Cr3FeAl4 (P4/mmm) | r2SCAN+rVV10 (remark: not the ground state) | volume: 13.5 Å³ per atom
VNiGe (Pnma) | r²SCAN | lattice constant a: 6.122 Å | lattice constant b: 3.537 Å | lattice constant c: 7.101 Å | density: 7.872 g/cm³ | mean distance to the nearest neighbour: 2.384 Å | shortest distance from Ni to another atom: 2.296 Å
L12-ordered Fe3Pt, two-up, one-down spin sequence | WC | magnetic moment: 0.86 μB per atom; vs experiment: Fe3Pt (Cu3Au (L1_2) type, ordered, Pm-3m): saturation moment per atom 2.2 μB (extrapolated to 0 K, magnetization)
Fe6NiGe (P4/mmm) | PET-OMat-S (machine-learned potential) (remark: doubtful: it relaxed to a cell whose proportions differ from the given one's by over 8%) | bulk modulus: 148 GPa
BaRhO6Cl (P312) | r²SCAN | elastic constant C44: 34.19 GPa | Poisson's ratio (Hill average): 0.313 | longitudinal speed of sound in a polycrystal: 5.711 km/s | transverse speed of sound in a polycrystal: 2.978 km/s | elastic Debye temperature: 414.7 K
C2H6Cd (P2_1/c), under an applied pressure of 2 GPa | HSE06+D3 | longest distance from Cd to its first shell of neighbours: 2.129 Å | change in volume: -15.46 %
BaHfSb2O8 (P-3m1) | r²SCAN | electron effective mass: 0.44 electron masses
Fe2Pd3Ni3 (Pm), +1.5% biaxial strain parallel to (001), zero out-of-plane strain | AM05 | density of states within about 0.2 eV of the Fermi level: 1.090 states/eV per atom | spin polarisation near the Fermi level: -67.59 % | largest spin moment on one atom: 2.842 μB
C6H16Al2Cl4N2 (P-1), -1% uniaxial strain parallel to [010] | HSE06+D3 | longest distance from Cl to its first shell of neighbours: 2.114 Å
ScNbNi4Al2 (P-6m2) | SevenNet-l3i5 (machine-learned potential) | volume: 14.1 Å³ per atom
TiNbCo3Al3 (Pmm2), on the lattice of TiNbRu3Al3 | LDA | density of states within about 0.2 eV of the Fermi level: 1.232 states/eV per atom | spin polarisation near the Fermi level: -18.49 % | largest spin moment on one atom: 0.881 μB
Sr2ZrPdO6 (Fm-3m) | GGA-PBEsol | static dielectric constant: 31.5